Calculated properties

C12H4N2Te2 (P-1) by rVV10 => volume per atom 13.8 A^3/atom
Tl2ZnF4 (I4/mmm) by LDA => electron effective mass m* 0.43 m_0
corundum-type Mg4Ta2O9 (P-3c1) by LMBJ => computed band gap 6.06 eV
Mo2Ge (P-31m) by PBEsol (remark: doubtful: it relaxed to a cell whose proportions differ from the given one's by over 8%) => volume per atom 18.1 A^3/atom
Ca2HfTiO6 (P4/mcc) by HSE06 => volume per atom 12.0 A^3/atom
BaSrMg5Cd5 (Pmmm) by PET-OMat-S (machine-learned potential) => volume per atom 27.1 A^3/atom
AuSnP (C2) by HSE06 (remark: doubtful: it includes the strain energy of another functional's geometry) => enthalpy of formation -0.10 eV/atom
NbCrSe5 (P21/m) by rMGGAC => net magnetization 0.41 Bohr magnetons per atom